Formula	Space group	Theory	net magnetization [μB per atom]
BaPbSn2O6	R3	r2SCAN+rVV10	0.00